- a-In–Ga–Zn–O with cation ratio In:Ga:Zn = 2:3:1, O atom (bonded to 2 In, 1 Ga and 1 Zn; 2.88 Å from the defect) at interstitial H (charge -1; as a hydroxyl; nearest metals Zn at 2.2 Å, In at 2.4 Å, In at 2.6 Å, In at 2.8 Å and Ga at 3.3 Å): DFT-r2SCAN (remark: such values missed their lab check; a learned potential made the glass; metals trap two of the electrons, and in HSE06 such forms are almost never as stable as charge +1; the sign means little, as η is near 1) ¹⁷O NMR quadrupolar coupling parameter C_Q -2.44 MHz, EFG asymmetry parameter η 0.96
- a-In-Ga-O (cation ratio In:Ga = 1:5), O atom (bonded to 3 Ga; 3.05 Å from the defect) at an O vacancy holding one H (charge +1; as H on metal; the missing O was bonded to 3 Ga; nearest metals Ga at 1.5 Å, Ga at 1.9 Å, Ga at 3.4 Å, Ga at 3.6 Å and Ga at 3.6 Å): DFT-r2SCAN (remark: such values missed their lab check; a learned potential made the glass; includes a lasting rearrangement of the glass) ¹⁷O NMR quadrupolar coupling parameter C_Q 5.96 MHz, EFG asymmetry parameter η 0.14